First-principles data

rhombohedral Bi₂GeTe₄ (0001)/cubic Cs₂SnCl₆ (111) heterointerface | r²SCAN+rVV10 with HSE06 band edges | valence-band offset (Bi₂GeTe₄ minus Cs₂SnCl₆) 2.81 eV | conduction-band offset (Bi₂GeTe₄ minus Cs₂SnCl₆) -0.764 eV
LaOCl/ZrS₃ van der Waals heterostructure | r²SCAN+rVV10 with HSE06 band edges (remark: this method failed a lab check: barrier for holes) | valence-band offset (ZrS₃ minus LaOCl) 1.43 eV
orthorhombic Rb₂PtS₂ (001)/orthorhombic CsPbBr₃ (010) heterointerface | r²SCAN+rVV10 with HSE06 band edges | valence-band offset (Rb₂PtS₂ minus CsPbBr₃) 0.112 eV | conduction-band offset (Rb₂PtS₂ minus CsPbBr₃) 0.855 eV
rhombohedral LaCuO₂ (011̄2)/monoclinic Ga₂O₃ (100) heterointerface | r²SCAN+rVV10 with HSE06 band edges | valence-band offset (LaCuO₂ minus Ga₂O₃) 1.68 eV | conduction-band offset (LaCuO₂ minus Ga₂O₃) 1.33 eV
cubic BaS (100)/cubic MgTe₂ (100) heterointerface | r²SCAN+rVV10 with HSE06 band edges | valence-band offset (BaS minus MgTe₂) -0.338 eV | conduction-band offset (BaS minus MgTe₂) 0.985 eV
trigonal ZrTe₂ (0001) grown on D019 Ti₃Al (0001) | r²SCAN+rVV10 | separation work 1.67 J/m² | closest atomic contact across the interface 2.64 angstrom | interfacial contact potential 0.566 eV
Pnma Nd2S3(101) on Fm-3m K2Te(110) | r²SCAN+rVV10 with HSE06 band edges (remark: 4f levels left out) | valence-band offset (Nd₂S₃ minus K₂Te) -0.485 eV | conduction-band offset (Nd₂S₃ minus K₂Te) -1.84 eV
rhombohedral CaCN₂ (011̄2)/SiO₂ (001) [P4₁2₁2] heterointerface | r²SCAN+rVV10 with HSE06 band edges | valence-band offset (CaCN₂ minus SiO₂) 2.41 eV | conduction-band offset (CaCN₂ minus SiO₂) -0.290 eV
cubic K₂PdCl₆ (100)/cubic LaP (100) heterointerface | r²SCAN+rVV10 with HSE06 band edges | valence-band offset (K₂PdCl₆ minus LaP) -1.88 eV | conduction-band offset (K₂PdCl₆ minus LaP) 0.185 eV
hexagonal WS₂ (0001)/palmierite-type Ba₃V₂O₈ (0001) heterointerface | r²SCAN+rVV10 with HSE06 band edges | valence-band offset (WS₂ minus Ba₃V₂O₈) 0.162 eV | conduction-band offset (WS₂ minus Ba₃V₂O₈) -3.68 eV
BeSiSb₂ (I4̄2d, No. 122) | r²SCAN+rVV10 | bulk modulus 64 GPa
YInO3/SrZrO3 on BiScO3(001) | a dielectric-dependent hybrid + spin-orbit coupling | valence-band offset (YInO₃ minus SrZrO₃) 0.705 eV | theoretical energy gap of YInO₃ 4.78 eV | theoretical energy gap of SrZrO₃ 5.88 eV
cubic Xe (100) grown on orthorhombic Ba₃P₄ (010), lattice match 3 | r²SCAN+rVV10 | separation work 0.145 J/m² | closest atomic contact across the interface 3.81 angstrom | dipole potential step across the interface -0.225 eV
cubic AlAs (110)/cubic Si (100) heterointerface, lattice match 4 | r²SCAN+rVV10 with HSE06 band edges | valence-band offset (AlAs minus Si) -0.756 eV | conduction-band offset (AlAs minus Si) 0.108 eV
P-4m2 InGaSb2(100) [zincblende (110)] on P4/nmm BiOF(001) | r²SCAN+rVV10 | separation work 0.351 J/m² | closest atomic contact across the interface 2.32 angstrom | dipole potential step across the interface 0.449 eV
ZrS₂/HfS₂ van der Waals heterostructure | r²SCAN+rVV10 with HSE06 band edges | conduction-band offset (ZrS₂ minus HfS₂) -0.134 eV
GaN/InGaN (6.25% In) heterostructure on GaN(101̄0) | HSE06 + spin-orbit coupling | conduction-band offset (In₀.₀₆₂₅Ga₀.₉₃₇₅N minus GaN) -0.156 eV | theoretical energy gap of GaN 3.22 eV | theoretical energy gap of In₀.₀₆₂₅Ga₀.₉₃₇₅N 2.99 eV
Pm-3m SrZrO3(100) on Fm-3m CsF(100) | r²SCAN+rVV10 | separation work 1.60 J/m² | closest atomic contact across the interface 2.20 angstrom | dipole potential step across the interface 1.52 eV
cubic CdSe (110) grown on orthorhombic K₂PtS₂ (011) | r²SCAN+rVV10 | separation work 0.398 J/m² | closest atomic contact across the interface 2.66 angstrom | dipole potential step across the interface 1.84 eV
Dy₃Ni₆Si₂ (Im3̄m, No. 229) | r2SCAN (remark: 4f moments left out) | net magnetization 0.0 μ_B/atom
rock-salt NbN (100) grown on tetragonal LaOCl (001) | r²SCAN+rVV10 | closest atomic contact across the interface 3.00 angstrom | dipole potential step across the interface 0.0541 eV
In₀.₁₂₅Al₀.₁₈₇₅Ga₀.₆₈₇₅N/GaN heterostructure on GaN(101̄0) | HSE06 + spin-orbit coupling | conduction-band offset (GaN minus In₀.₁₂₅Al₀.₁₈₇₅Ga₀.₆₈₇₅N) 0.128 eV | theoretical energy gap of In₀.₁₂₅Al₀.₁₈₇₅Ga₀.₆₈₇₅N 3.02 eV | theoretical energy gap of GaN 3.22 eV
tetragonal Rb₂HgO₂ (001) grown on hexagonal BN (0001) | r²SCAN+rVV10 | separation work 0.258 J/m² | closest atomic contact across the interface 3.26 angstrom | dipole potential step across the interface -0.264 eV
single-layer MoSi₂N₄/Mg (0001) | r²SCAN+rVV10 | work per unit area to rigidly separate the interface 0.212 J/m² | interface distance d 3.84 angstrom | contact work function 3.89 eV | sheet-induced vacuum level shift -0.243 eV